HSE06 run on c-silicon, Sn–Pt complex (Sn_Si–Pt_Si), charge -1, spin 1/2, about C1 symmetry, nucleus: Si with 1 Pt at 2.31 Å and 3 Si at 2.32 to 2.38 Å, 2.31 Å from the atom with the most spin (remark: sensitive to the k-mesh; rough, as it's sensitive to the k-mesh; the isotropic part lacks core polarization) finished: principal ²⁹Si hyperfine value (smallest in size) = -64.8 MHz, principal ²⁹Si hyperfine value (middle in size) = -66.9 MHz, principal ²⁹Si hyperfine value (largest in size) = -110 MHz
HSE06 run on 3C-silicon carbide (space group F-43m, #216), Mg-on-Si substitution (Mg_Si), 3C polytype, charge +1, spin 3/2, about Td symmetry, nucleus: Si with 4 C at 1.88 to 1.89 Å, 3.42 Å from the atom with the most spin, mean of 12 alike (remark: the isotropic part lacks core polarization) finished: principal ²⁹Si hyperfine value (smallest in size) = 1.19 MHz, principal ²⁹Si hyperfine value (middle in size) = 1.45 MHz, principal ²⁹Si hyperfine value (largest in size) = 1.56 MHz